r2SCAN with HSE06 band edges gives Fe replacing In (Fe<sub>In</sub>) in w-InN (remark: an unsure finite-size correction; less sure for a partly filled d or f shell; a charge may not be stable; this method missed its lab check) a (3+/2+) CTL above the VBM of 0.09 eV, a (3+/2+) CTL below the CBM of 0.59 eV, a (2+/+) CTL above the VBM of 0.19 eV and a (2+/+) CTL below the CBM of 0.49 eV.